DFT results

tetragonal Y4AsSe3 (space group #139) by DFT (r2SCAN) => absorption of a small sphere in water (400 to 700 nm) 29 μm²/μm³, absorption of a small sphere in water (700 to 1350 nm) 15 μm²/μm³
monoclinic ZrCrTe4 (space group #10) by r2SCAN+rVV10 => plasma frequency 3.10 eV, rms Fermi velocity 5.25 ×10⁵ m/s, resistivity times mean free path 28.9 ×10⁻¹⁶ Ω m², lowest plasma frequency 2.45 eV, highest plasma frequency 3.62 eV, resistivity times mean free path along best axis 22.2 ×10⁻¹⁶ Ω m²
monoclinic Ir2SnTe6 (space group #12) by r2SCAN+rVV10 => absorption of a small sphere in water (400 to 700 nm) 11 μm²/μm³, absorption of a small sphere in water (700 to 1350 nm) 4.3 μm²/μm³
monoclinic PtPd6Ba2P (space group #12) by DFT (r2SCAN) => energy of formation -0.63 eV per atom
monoclinic In3Rh7 (space group #12) by DFT (r2SCAN) => resistivity times mean free path along worst axis 18.2 ×10⁻¹⁶ Ω m²
tetragonal Pd4FeW (space group #123) by DFT (r2SCAN) => mean Bader charge (W) 0.77 e, mean Bader charge (Fe) 0.68 e, mean Bader charge (Pd) -0.36 e
triclinic NiP2O7 (space group #2) by r2SCAN+U => shear modulus 25.0 GPa, Young's modulus 63.8 GPa, Poisson ratio 0.27, density 3.00 g/cm³, hydrostatic bulk modulus 43.1 GPa, universal anisotropy index 2.8
cubic ZrFeSr2O6 (space group #225) by r2SCAN+U => mean Bader basin volume (Sr) 16.2 Å³, mean Bader basin volume (Fe) 6.7 Å³, mean Bader basin volume (Zr) 9.6 Å³, mean Bader basin volume (O) 13.1 Å³
beta-aluminium titanate (space group #63) by DFT (r2SCAN) => bulk over shear modulus 1.93, longitudinal sound speed 9.59 km/s, transverse sound speed 5.31 km/s, mean sound speed 5.91 km/s, Debye temperature 813 K, minimum lattice thermal conductivity 2.4 W/(m K)
C26H20N2O8 (space group P-1) by r2SCAN + spin-orbit coupling => valence spin splitting 0.00 meV, valence spin splitting coefficient α 0.00 eV Å, conduction spin splitting 0.00 meV, conduction spin splitting coefficient α 0.00 eV Å
rhombohedral AuRbI2 (space group #166) by r2SCAN+rVV10 => nearest neighbours (Au–I) 2.55 Å, nearest neighbours (Rb–I) 3.65 Å
orthorhombic RuSmGe (space group #62) by DFT (r2SCAN) => states at the Fermi level per eV per atom of its element (Sm 5d) 0.59, states at the Fermi level per eV per atom of its element (Ru 4d) 0.80, states at the Fermi level per eV per atom of its element (Ge 4s) 0.020, states at the Fermi level per eV per atom of its element (Ge 4p) 0.45
monoclinic GaRh2P (space group #14) by DFT (r2SCAN) => absorption of a small sphere in water (400 to 700 nm) 12 μm²/μm³, absorption of a small sphere in water (700 to 1350 nm) 5.2 μm²/μm³
LiZnN (space group F-43m) by DFT (r2SCAN) => electron density of states mass 0.15 m_e, effective density of conduction states at 300 K 1.4e+18 per cm³, hole mass 0.87 m_e, hole density of states mass 2.6 m_e, effective density of valence states at 300 K 1.1e+20 per cm³, distance to the next valence band 0.00 eV
orthorhombic PdLa3O (space group #62) by DFT (r2SCAN) => absorption of a small sphere in water (400 to 700 nm) 28 μm²/μm³, absorption of a small sphere in water (700 to 1350 nm) 5.7 μm²/μm³
orthorhombic PtSr3Ba6 (space group #63) by DFT (r2SCAN) => nearest neighbours (Sr–Pt) 3.03 Å, nearest neighbours (Ba–Pt) 3.09 Å, nearest neighbours (Ba–Sr) 4.31 Å